Computed values

At the DFT-r2SCAN level, an O atom (bonded to 2 In, 1 Ga and 1 Zn; 3.89 Å from the defect) at interstitial H (charge -1; as H on metal; nearest metals Ga at 1.6 Å, In at 2.0 Å, Ga at 2.9 Å, Ga at 3.1 Å and Ga at 3.1 Å) in a-InGaZnO4 (low density, 5.24 g/cc) (remark: such values missed their lab check; a learned potential made the glass; usually not the lowest form at this charge) shows a quadrupole coupling C_Q of ¹⁷O of -1.70 MHz and a field-gradient asymmetry η of 0.28.